DFT (r2SCAN) gives V₄Nb₂O₁₃ in Cm a magnetic moment of 0.21 μB/atom.
As measured, PdCl2 (phase not stated) has a formation enthalpy of -199 kJ/mol (298 K). r2SCAN+rVV10 gives PdCl₂ in P-1 an E_form of -0.68 eV atom⁻¹.